According to DFT-LDA, tetragonal W-Fe-Co-Cu compound WFeCo3Cu3 (P-4m2, No. 115) (remark: doubtful: it includes the strain energy of another functional's geometry) has a formation energy per atom of 0.15 eV per atom.
At the revPBE level, monoclinic scandium yttrium tantalum oxide ScYTa2O8 (C2, No. 5) (remark: doubtful: it includes the strain energy of another functional's geometry) shows a formation energy per atom of -3.12 eV per atom.
At the AM05 level, monoclinic ordered Ga0.75Al0.25P0.5As0.5 (Cm, No. 8) (remark: doubtful: it includes the strain energy of another functional's geometry) shows a formation energy per atom of -0.38 eV per atom.
At the GGA-PBE level, monoclinic ordered Mg1.5Zn1.5WN4 (Pm, No. 6) (remark: doubtful: it includes the strain energy of another functional's geometry) shows a formation energy per atom of -0.60 eV per atom.
At the GGA-PBEsol level, trigonal tantalum niobium nitride TaNbN (P3m1, No. 156) shows a formation energy per atom of -0.95 eV per atom.
According to GGA-PBE, trigonal ordered In0.5Ga0.5Sb (P3m1, No. 156) has a formation energy per atom of -0.11 eV per atom.
At the GGA-PBEsol level, Zr2AlC MAX phase shows a formation energy per atom of -0.71 eV per atom.
According to r²SCAN, tetragonal hafnium tin oxide HfSnO4 (P-4m2, No. 115) has a formation energy per atom of -2.83 eV per atom.
According to MACE-MPA-0+D3(BJ) (machine-learned potential), tetragonal ordered Hf0.5Ti0.5GeO4 (I-4, No. 82) has a formation energy per atom of -2.64 eV per atom.
According to GGA-PBE, trigonal Ge2Al2O5 (P-3m1, No. 164) (remark: doubtful: it includes the strain energy of another functional's geometry) has a formation energy per atom of -1.71 eV per atom.
According to GGA-PBE, PbCaZrHfO6 (F-43m) has a formation energy per atom of -2.86 eV per atom.
At the r²SCAN level, trigonal NbReSSe3 (P3m1, No. 156) (remark: doubtful: it includes the strain energy of another functional's geometry) shows a formation energy per atom of -0.60 eV per atom.
At the GGA-PBEsol level, AuAlSeTe (R3m) shows a formation energy per atom of -0.25 eV per atom.
According to GGA-PBEsol, cubic titanium cobalt silicide Ti4Co7Si6 (Im-3m, No. 229) has a formation energy per atom of -0.82 eV per atom.
At the PET-MAD-S 1.6 (machine-learned potential) level, monoclinic InBNSb (Cm, No. 8) shows a formation energy per atom of 0.34 eV per atom.
At the optB88-vdW level, hexagonal ordered In0.5Ga0.5Se (P63mc, No. 186) shows a formation energy per atom of -0.54 eV per atom.
At the PBE+U level, Y3NiO6 (Cmc21) shows a formation energy per atom of -3.22 eV per atom.
According to GGA-PBE, trigonal YCuOTe (P3m1, No. 156) has a formation energy per atom of -1.55 eV per atom.
According to r²SCAN, tetragonal barium copper ruthenium arsenide BaCuRuAs2 (I-4m2, No. 119) has a formation energy per atom of -0.62 eV per atom.
According to GGA-PBEsol, a freestanding sheet of Zn3Pb2SiCl18 has a formation energy per atom of -0.94 eV per atom.
According to r2SCAN+D3(BJ), rhombohedral Hg2AsI (R3m, No. 160) (remark: doubtful: it includes the strain energy of another functional's geometry) has a formation energy per atom of -0.16 eV per atom.
According to GGA-PBEsol, PbGe9 (Imm2) has a formation energy per atom of 0.07 eV per atom.
At the optB88-vdW level, trigonal ordered W0.5Mo0.5SSe (P3m1, No. 156) (remark: doubtful: it includes the strain energy of another functional's geometry) shows a formation energy per atom of -0.78 eV per atom.
According to DFT-LDA, trigonal molybdenum vanadium carbide MoVC (P3m1, No. 156) has a formation energy per atom of -0.36 eV per atom.